Computed values

At the DFT (r2SCAN) level, NdFe4P12 in Im-3 shows a dNN(Fe–P) of 2.24 Å and a dNN(Nd–P) of 2.99 Å.
At the r2SCAN+rVV10 level, RaEuCl4 in P4/mmm shows a dNN(Eu–Cl) of 3.04 Å and a dNN(Ra–Cl) of 3.19 Å.
According to r2SCAN+rVV10, Li3Y3TiTe8 in R-3m has a dNN(Ti–Te) of 2.85 Å, a dNN(Li–Te) of 2.98 Å and a dNN(Y–Te) of 3.05 Å.
At the DFT (r2SCAN) level, Sc4FeIn3 in P4/mmm shows a dNN(Sc–Fe) of 2.77 Å and a dNN(Sc–In) of 3.11 Å.
At the r2SCAN+U level, Sr2NiF6 in P4_2/mnm shows a dNN(Ni–F) of 2.03 Å and a dNN(Sr–F) of 2.38 Å.
According to DFT (r2SCAN), SrRu(BO3)2 in R-3 has a dNN(B–O) of 1.37 Å, a dNN(Ru–O) of 2.00 Å and a dNN(Sr–O) of 2.53 Å.
At the r2SCAN+rVV10 level, CuPSe3 in C2/m shows a dNN(P–Se) of 2.17 Å and a dNN(Cu–Se) of 2.47 Å.
At the r2SCAN+rVV10 level, TlSe2F9 in P-1 shows a dNN(Se–F) of 1.72 Å and a dNN(Tl–F) of 2.79 Å.
At the r2SCAN+rVV10 level, Nd2Bi in I4/mmm shows a closest Nd–Nd contact distance of 3.25 Å and a dNN(Nd–Bi) of 3.28 Å.
According to DFT (r2SCAN), KNbTeO6 in Ima2 has a dNN(Nb–O) of 1.82 Å, a dNN(Te–O) of 1.90 Å and a dNN(K–O) of 2.83 Å.
At the r2SCAN+rVV10 level, NaGaI2 in P4/mmm shows a dNN(Ga–I) of 3.23 Å and a dNN(Na–I) of 3.23 Å.
At the DFT (r2SCAN) level, ordered Hf0.5Zr0.5Ag in P4mm shows a closest Ag–Ag contact distance of 2.86 Å, a dNN(Hf–Ag) of 2.91 Å and a dNN(Zr–Ag) of 2.94 Å.
At the r2SCAN+rVV10 level, C13H19ClINO in P-1 shows a dNN(H–N) of 1.04 Å, a dNN(C–H) of 1.08 Å, a dNN(C–O) of 1.22 Å, a closest C–C contact distance of 1.38 Å, a dNN(C–Cl) of 1.74 Å and a dNN(H–I) of 2.59 Å.
At the DFT (r2SCAN) level, Sc6Mg3O in R-3m shows a dNN(Sc–O) of 2.23 Å and a closest Mg–Mg contact distance of 3.16 Å.
At the DFT (r2SCAN) level, MoNi6Zn in Pmm2 shows a closest Ni–Ni contact distance of 2.48 Å, a dNN(Ni–Zn) of 2.51 Å and a dNN(Mo–Ni) of 2.52 Å.
At the DFT (r2SCAN) level, La3AuGa3Ge2 in P-62m shows a dNN(Au–Ga) of 2.79 Å, a dNN(Ga–Ge) of 2.92 Å and a dNN(La–Au) of 3.04 Å.
At the DFT (r2SCAN) level, BiHgOS in C2 shows a dNN(Bi–O) of 2.24 Å and a dNN(Hg–S) of 2.40 Å.
At the DFT (r2SCAN) level, YFeBC in P4/nmm shows a dNN(B–C) of 1.47 Å, a dNN(Fe–B) of 2.25 Å and a dNN(Y–C) of 2.45 Å.
At the DFT (r2SCAN) level, Sc5Ni2In4 in Pbam shows a dNN(Sc–Ni) of 2.57 Å, a dNN(Ni–In) of 2.75 Å and a dNN(Sc–In) of 2.99 Å.
At the r2SCAN+rVV10 level, Cs5CuPoO2 in P4/mmm shows a dNN(Cu–O) of 1.78 Å, a dNN(Cs–O) of 2.96 Å and a dNN(Cs–Po) of 3.98 Å.
At the r2SCAN+rVV10 level, C18H13BrO2S in P2_1 shows a dNN(C–H) of 1.08 Å, a dNN(C–O) of 1.24 Å, a closest C–C contact distance of 1.35 Å, a dNN(C–S) of 1.70 Å and a dNN(C–Br) of 1.89 Å.
At the r2SCAN+rVV10 level, In2Bi3 in P1 shows a dNN(In–Bi) of 3.03 Å.
At the r2SCAN+rVV10 level, CsRbSrI4 in I4mm shows a dNN(Sr–I) of 3.15 Å, a dNN(Rb–I) of 3.60 Å and a dNN(Cs–I) of 3.67 Å.
According to DFT (r2SCAN), YbB2C in P42/mbc has a dNN(B–C) of 1.57 Å and a dNN(Yb–C) of 2.57 Å.